Simulation summary

Task: estimate the DFT (r2SCAN) result for an extra Au atom in organosilicate glass (SiCOH) with CH2 as a quarter of its bridges (charge +3, mean over cells' lowest sites) (remark: this method missed its lab check; the glass is a bond-switching model).
Answer: distance between Au and the closest atom 2.04 angstrom